First-principles data

Q: What does PET-OMat-S (machine-learned potential) give for Sc4Hf3ZrIr4Co4 (#215)?
A: The incompressibility is 153 GPa.

Task: estimate the mBEEF result for the (10-10) surface of Cs2LiCrBr6 (P-3m1) (19.3 Å film).
Answer: ionisation energy 6.10 eV